1. tetragonal FeCoB₂ (I4̄m2): GGA-PBEsol a-axis length 2.909 Å, lattice parameter c 14.56 Å
2. In4GaAs2Sb3 (R3m): GGA-PBE a-axis length 4.516 Å, lattice parameter c 55.36 Å, volumetric mass density 5.319 g/cm³, mean nearest-neighbor separation 2.728 Å, separation of the closest pair of atoms 2.672 Å
3. rhombohedral Ti₄NbAl₂C₃ (R3m), Ti-site vanadium (site 3 of 4), 6.25% V: GGA-PBEsol a-axis length 3.052 Å, lattice parameter c 48.13 Å, ⟨d⟩ from the doped site to its 3 NNs 2.025 Å, relative change in volume per atom -0.846 %
4. demicheleite-(Br) (BiSBr) (Pnma), Se substituting for S, 1 in 8: PBE+D3(BJ) a-axis length 8.176 Å, b 4.060 Å, lattice parameter c 9.806 Å, ⟨d⟩ from the doped site to its 3 NNs 2.803 Å, relative change in volume per atom 1.192 %
5. trigonal Se (P3₁21), I substitutional, 1 in 27: PBE+D3(BJ) a-axis length 4.046 Å, lattice parameter c 5.234 Å, ⟨d⟩ from the doped site to its 2 NNs 2.831 Å, relative change in volume per atom 1.843 %
6. Al3GaN4 (Pm-3m), Zn substituting for Ga, 1 in 4: GGA-PBEsol a-axis length 4.098 Å, ⟨d⟩ from the doped site to its 6 NNs 2.082 Å, relative change in volume per atom 0.199 %
7. Ga3AlN4 (P3m1), Si substituting for N (site 1 of 4), 1 in 16: LDA a-axis length 3.183 Å, lattice parameter c 10.46 Å, ⟨d⟩ from the doped site to its 4 NNs 2.221 Å, relative change in volume per atom 5.322 %
8. tetragonal Ag₃In₂Sn (P4/mmm), In-site Pb, 1 in 8: r²SCAN a-axis length 3.121 Å, lattice parameter c 13.06 Å, ⟨d⟩ from the doped site to its 12 NNs 3.146 Å, relative change in volume per atom 1.576 %
9. GeSi2 (C2/m): r²SCAN a-axis length 16.97 Å, b 3.902 Å, lattice parameter c 7.805 Å
10. Cu: GGA-PBEsol a-axis length 3.564 Å, volumetric mass density 9.320 g/cm³, mean nearest-neighbor separation 2.520 Å, average distance d_avg from Cu to the 12 nearest atoms 2.520 Å [measured: a = 3.61 Å (cubic), density = 8.96 g/cm³ (cubic, 298 K)]
11. orthorhombic SiGe (Imm2), Ge-site Sb, 1 in 16: GGA-PBE a-axis length 3.976 Å, b 6.906 Å, lattice parameter c 6.920 Å, ⟨d⟩ from the doped site to its 4 NNs 2.632 Å, relative change in volume per atom 1.659 %
12. In4AlSb5 (Cm): r²SCAN a-axis length 15.18 Å, b 4.589 Å, lattice parameter c 11.21 Å, volumetric mass density 5.357 g/cm³, mean nearest-neighbor separation 2.772 Å, conventional unit-cell parameter β 119.6 degrees
13. orthorhombic BaTiO₃ (Cmm2), O-site H (6-fold site), under +2.4% of biaxial strain in the (110) plane, 1 in 18: GGA-PBE a-axis length 5.592 Å, b 5.771 Å, lattice parameter c 4.304 Å, ⟨d⟩ from the doped site to its 2 NNs 2.187 Å, relative change in volume per atom 0.317 %
14. SnSi5Ge6 (Pm): r²SCAN a-axis length 6.911 Å, b 3.984 Å, lattice parameter c 9.770 Å, volumetric mass density 4.290 g/cm³, mean nearest-neighbor separation 2.411 Å, conventional unit-cell parameter β 90.07 degrees
15. PtCdPb (P4/nmm): GGA-PBE a-axis length 4.728 Å, lattice parameter c 6.520 Å, volumetric mass density 11.73 g/cm³, mean nearest-neighbor separation 2.865 Å, separation of the closest pair of atoms 2.853 Å
16. trigonal SnGe₁₅ (P3m1), Ge-site Sb (site 5 of 15), 1 in 45: r²SCAN a-axis length 4.066 Å, lattice parameter c 26.72 Å, ⟨d⟩ from the doped site to its 4 NNs 2.659 Å, relative change in volume per atom 1.431 %
17. monoclinic In₂GaSb₃ (Pm), In-site Pb (site 2 of 4), 12.5% Pb: GGA-PBE a-axis length 8.024 Å, b 4.621 Å, lattice parameter c 11.29 Å, ⟨d⟩ from the doped site to its 4 NNs 2.983 Å, relative change in volume per atom 1.729 %
18. tetragonal WSi₂ (I4/mmm), Si-site Ni, under -3.6% of biaxial strain in the (001) plane, 10% Ni: GGA-PBEsol a-axis length 3.089 Å, lattice parameter c 8.063 Å, ⟨d⟩ from the doped site to its 10 NNs 2.559 Å, relative change in volume per atom 1.532 %
19. orthorhombic Sc₂TaNbO₈ (Immm): r²SCAN a-axis length 6.257 Å, b 6.670 Å, lattice parameter c 6.862 Å, volumetric mass density 5.702 g/cm³, mean nearest-neighbor separation 1.996 Å, separation of the closest pair of atoms 1.950 Å
20. tetragonal SrAuSi₃ (I4mm), Au-site Cd, under +0.75% of biaxial strain in the (001) plane (on the ordered crystal's own axes), 1 in 9: GGA-PBEsol a-axis length 4.413 Å, lattice parameter c 9.836 Å, ⟨d⟩ from the doped site to its 5 NNs 2.627 Å, relative change in volume per atom 0.526 %
21. orthorhombic SnSi₃Ge₄ (Amm2), Sn-site Al, under -2% of biaxial strain in the (001) plane, 1 in 4: GGA-PBE a-axis length 3.979 Å, b 7.976 Å, lattice parameter c 11.65 Å, ⟨d⟩ from the doped site to its 4 NNs 2.449 Å, relative change in volume per atom -0.517 %
22. hexagonal MnNiP (P6̄2m): GGA-PBEsol a-axis length 5.779 Å, lattice parameter c 3.401 Å
23. A15 Zr₃Au, Au-site Pd, 1 in 8: GGA-PBEsol a-axis length 5.445 Å, ⟨d⟩ from the doped site to its 12 NNs 3.031 Å, relative change in volume per atom -0.204 %
24. Ni2GeSi (P21/m): GGA-PBE a-axis length 5.289 Å, b 3.408 Å, lattice parameter c 5.766 Å, volumetric mass density 6.971 g/cm³, mean nearest-neighbor separation 2.316 Å, conventional unit-cell parameter β 90.03 degrees
25. Ti5C2N3 (C2/m), V substituting for Ti (next to 4 C and 2 N), 1 in 15: GGA-PBE a-axis length 10.01 Å, b 3.014 Å, lattice parameter c 7.405 Å, ⟨d⟩ from the doped site to its 6 NNs 2.129 Å, relative change in volume per atom -0.755 %
26. rutile-type IrO₂, Ir-site Rh, 1 in 8: GGA-PBEsol a-axis length 4.484 Å, lattice parameter c 3.153 Å, ⟨d⟩ from the doped site to its 6 NNs 1.981 Å, relative change in volume per atom -0.394 %
27. WSSe, S-site Cl in a sheet, 1 in 12: GGA-PBE a-axis length 3.261 Å, geometric thickness (center to center of the outermost atoms) 3.325 Å, ⟨d⟩ from the doped site to its 3 NNs 2.524 Å, areal strain based on area per atom 0.535 %
28. InAlSb2 (P-4m2), Sn substituting for Sb, under -2.25% of biaxial strain in the (001) plane, 12.5% Sn: GGA-PBEsol a-axis length 4.372 Å, lattice parameter c 6.545 Å, ⟨d⟩ from the doped site to its 4 NNs 2.701 Å, relative change in volume per atom 0.786 %
29. hexagonal WMoS₂Te₂ (P6̄m2), Te-site P, 1 in 8: rev-vdW-DF2 a-axis length 3.288 Å, lattice parameter c 13.37 Å, ⟨d⟩ from the doped site to its 3 NNs 2.440 Å, relative change in volume per atom -2.292 %
30. monoclinic GaAl₃B₂As₆ (Cm), Al-site Sn (site 1 of 3), 1 in 9: GGA-PBE a-axis length 12.84 Å, b 3.851 Å, lattice parameter c 11.01 Å, ⟨d⟩ from the doped site to its 4 NNs 2.584 Å, relative change in volume per atom 1.487 %
31. 2H-VTe2 (P63/mmc): rev-vdW-DF2 a-axis length 3.589 Å, lattice parameter c 13.52 Å, volumetric mass density 6.745 g/cm³, mean nearest-neighbor separation 2.703 Å, mean interlayer spacing ⟨d⟩ 6.758 Å
32. monoclinic Sn₂Si₅Ge₇ (Cm): r²SCAN a-axis length 6.985 Å, b 4.032 Å, lattice parameter c 23.27 Å